Computed values

## zinc-blende GaAs (F-43m), vacancy of As next to interstitial H, charge -1, spin 1/2, about C1 symmetry, nucleus: As with 4 Ga at 2.44 to 2.48 Å, 2.48 Å from the atom with the most spin
PBEsol on HSE06 geometries results
remark: this charge is never the stable one; the isotropic part lacks core polarization; in a test radical the isotropic part was over 25% off the all-electron value
Fermi contact hyperfine constant of ⁷⁵As: 124 MHz
⁷⁵As dipolar hyperfine coupling A_dip (A∥ = A_iso + 2A_dip): 14.4 MHz